Computed values

formula  space group  case  theory  remark  result
bixbyite In2O3  Ia-3  Ca on In's site, charge +1, spin 1, on the In site with 6 O at a mean 2.18 Å, about Ci symmetry, nucleus: In with 6 O at 2.11 to 2.24 Å, 2.23 Å from the atom with the most spin, mean of 2 alike  r2SCAN on HSE06 geometries  a lower, rearranged state exists  e²Qq/h of ¹¹⁵In 159 MHz; spin density integrated over the atom's Voronoi cell -0.006 electrons
InGaZnO4  P2/m  Ga on Zn's site next to a vacancy of Zn, Ga and Zn ordered in rows, charge 0, spin 1/2, about Cs symmetry, nucleus: In with 6 O at 2.12 to 2.22 Å, 2.22 Å from the atom with the most spin  DFT-HSE06  this charge is never the stable one  e²Qq/h of ¹¹⁵In 150 MHz; EFG asymmetry (V_xx − V_yy)/V_zz 0.37; spin density integrated over the atom's Voronoi cell -0.005 electrons; s-projected spin magnetization within the atom's PAW sphere -0.006 electrons; integrated p spin density inside the atomic PAW sphere -0.006 electrons; d-orbital spin population in the atom's PAW sphere 0.003 electrons